Calculations on an isolated B⁰–Ba⁰ atom pair (lowest electronic state found, classical scattering by the repulsive part of the potential, by centre-of-mass energy) with scalar-relativistic MP2 (remark: not checked against measurements) yield a momentum-transfer cross section (at 100 eV) of 3.03 Å², a momentum-transfer cross section (at 300 eV) of 1.63 Å², a momentum-transfer cross section (at 1000 eV) of 0.738 Å² and a momentum-transfer cross section (at 3000 eV) of 0.310 Å².
Calculations on an isolated Nb⁰–Xe⁰ atom pair (lowest electronic state found, classical scattering by the repulsive part of the potential, by centre-of-mass energy) with scalar-relativistic CCSD(T) (remark: not checked against measurements) yield a momentum-transfer cross section (at 100 eV) of 5.89 Å², a momentum-transfer cross section (at 300 eV) of 3.64 Å², a momentum-transfer cross section (at 1000 eV) of 1.95 Å² and a momentum-transfer cross section (at 3000 eV) of 1.04 Å².
Calculations on an isolated Na⁰–Rh⁰ atom pair (lowest electronic state found, classical scattering by the repulsive part of the potential, by centre-of-mass energy) with scalar-relativistic ωB97M-V (remark: not checked against measurements) yield a momentum-transfer cross section (at 100 eV) of 3.34 Å², a momentum-transfer cross section (at 300 eV) of 1.98 Å², a momentum-transfer cross section (at 1000 eV) of 0.983 Å² and a momentum-transfer cross section (at 3000 eV) of 0.466 Å².
Calculations on an isolated Sc⁰–Cu⁰ atom pair (lowest electronic state found, classical scattering by the repulsive part of the potential, by centre-of-mass energy) with scalar-relativistic ωB97M-V (remark: not checked against measurements) yield a momentum-transfer cross section (at 100 eV) of 3.20 Å², a momentum-transfer cross section (at 300 eV) of 1.91 Å², a momentum-transfer cross section (at 1000 eV) of 1.02 Å² and a momentum-transfer cross section (at 3000 eV) of 0.519 Å².